r2SCAN meta-GGA predicts that TaPt₅Zn₄ [#123] has an average interband dielectric loss factor ε″ over the 800–2500 nm band of 38. r2SCAN meta-GGA predicts that copper (Cu) [#229] has an average interband dielectric loss factor ε″ over the 800–2500 nm band of 0.21. r2SCAN+rVV10 gives Y₈Pt₃PTe₄ [#166] an average interband dielectric loss factor ε″ over the 800–2500 nm band of 18. r2SCAN meta-GGA predicts that Y₂ScZn [#44] has an average interband dielectric loss factor ε″ over the 800–2500 nm band of 35. r2SCAN meta-GGA gives FeB4 [Immm] an average interband dielectric loss factor ε″ over the 800–2500 nm band of 5.4. r2SCAN meta-GGA predicts that Hf₄WIn₃ [#123] has an average interband dielectric loss factor ε″ over the 800–2500 nm band of 30. r2SCAN meta-GGA predicts that Pd₂Cu₃Zn [#12] has an average interband dielectric loss factor ε″ over the 800–2500 nm band of 38. r2SCAN meta-GGA predicts that BaMg₂NiGa [#123] has an average interband dielectric loss factor ε″ over the 800–2500 nm band of 16. r2SCAN meta-GGA gives Ba2Au3InGe4 [P-4m2] an average interband dielectric loss factor ε″ over the 800–2500 nm band of 28. r2SCAN meta-GGA predicts that Zr₂V₄Si₃C₃ [#15] has an average interband dielectric loss factor ε″ over the 800–2500 nm band of 48. r2SCAN meta-GGA gives hollandite-type KIr₄O₈ [#87] an average interband dielectric loss factor ε″ over the 800–2500 nm band of 6.5. r2SCAN meta-GGA predicts that La2Pt3AlSn4 [P-4m2] has an average interband dielectric loss factor ε″ over the 800–2500 nm band of 23. r2SCAN meta-GGA gives CoAuGe₂ [#166] an average interband dielectric loss factor ε″ over the 800–2500 nm band of 29. r2SCAN meta-GGA predicts that tetragonal BaNi₂P₄ has an average interband dielectric loss factor ε″ over the 800–2500 nm band of 12. r2SCAN meta-GGA gives RuPtP [#62] an average interband dielectric loss factor ε″ over the 800–2500 nm band of 32. r2SCAN meta-GGA predicts that tetragonal pentamolybdenum trisilicide has an average interband dielectric loss factor ε″ over the 800–2500 nm band of 61. r2SCAN+rVV10 predicts that BaIrAuSb₂ [#129] has an average interband dielectric loss factor ε″ over the 800–2500 nm band of 20. r2SCAN meta-GGA predicts that PrNiGe [#62] has an average interband dielectric loss factor ε″ over the 800–2500 nm band of 22. r2SCAN meta-GGA predicts that TiNb₂V₂B₆ [#65] has an average interband dielectric loss factor ε″ over the 800–2500 nm band of 44. r2SCAN meta-GGA gives Nb₄GaC₂ [#63] an average interband dielectric loss factor ε″ over the 800–2500 nm band of 36. r2SCAN meta-GGA gives Hf₆Sn₂B [#189] an average interband dielectric loss factor ε″ over the 800–2500 nm band of 26. r2SCAN meta-GGA predicts that MgGa₂ [#194] has an average interband dielectric loss factor ε″ over the 800–2500 nm band of 21. r2SCAN meta-GGA predicts that TiV₄Mn₅ [#123] has an average interband dielectric loss factor ε″ over the 800–2500 nm band of 36. r2SCAN meta-GGA gives BaRh₂GaP [#107] an average interband dielectric loss factor ε″ over the 800–2500 nm band of 21.